Simulation summary

## BaLaCuSi3 (Fmmm, #69)
r²SCAN results
states at the Fermi level per eV per atom of its element (Ba 5d): 0.45
states at the Fermi level per eV per atom of its element (La 5d): 1.17
states at the Fermi level per eV per atom of its element (La 4f): 0.059
states at the Fermi level per eV per atom of its element (Cu 3d): 0.092
states at the Fermi level per eV per atom of its element (Si 3p): 0.20

## Sr2Au5Si3 (Ibam, #72)
r²SCAN results
states at the Fermi level per eV per atom of its element (Sr 4d): 0.39
states at the Fermi level per eV per atom of its element (Au 5d): 0.10
states at the Fermi level per eV per atom of its element (Si 3p): 0.46

## Sr2CuZn2 (C2/m, #12)
r²SCAN results
states at the Fermi level per eV per atom of its element (Sr 4d): 0.68
states at the Fermi level per eV per atom of its element (Cu 3d): 0.058
states at the Fermi level per eV per atom of its element (Zn 3d): 0.005

## ZrNb2Sb (Cmcm, #63)
r²SCAN results
states at the Fermi level per eV per atom of its element (Zr 4d): 0.64
states at the Fermi level per eV per atom of its element (Nb 4d): 0.62
states at the Fermi level per eV per atom of its element (Sb 5s): 0.008
states at the Fermi level per eV per atom of its element (Sb 5p): 0.074

## BaNiAl9 (P63/mmc, #194)
r²SCAN results
states at the Fermi level per eV per atom of its element (Ba 5d): 0.42
states at the Fermi level per eV per atom of its element (Ni 3d): 0.26
states at the Fermi level per eV per atom of its element (Al 3p): 0.20

## Sc2Ga9Al (P4/mmm)
r²SCAN results
states at the Fermi level per eV per atom of its element (Sc 3d): 0.66
states at the Fermi level per eV per atom of its element (Ga 4s): 0.11
states at the Fermi level per eV per atom of its element (Ga 4p): 0.26
states at the Fermi level per eV per atom of its element (Al 3p): 0.20

## Y8Au3Te4Se (R-3m, #166)
r2SCAN+rVV10 results
states at the Fermi level per eV per atom of its element (Y 4d): 1.01
states at the Fermi level per eV per atom of its element (Au 5d): 0.062
states at the Fermi level per eV per atom of its element (Te 5s): 0.010
states at the Fermi level per eV per atom of its element (Te 5p): 0.11
states at the Fermi level per eV per atom of its element (Se 4p): 0.072

## La7Ru2Ga2 (Imm2)
r²SCAN results
states at the Fermi level per eV per atom of its element (La 5d): 0.63
states at the Fermi level per eV per atom of its element (La 4f): 0.066
states at the Fermi level per eV per atom of its element (Ru 4d): 0.20
states at the Fermi level per eV per atom of its element (Ga 4s): 0.012
states at the Fermi level per eV per atom of its element (Ga 4p): 0.28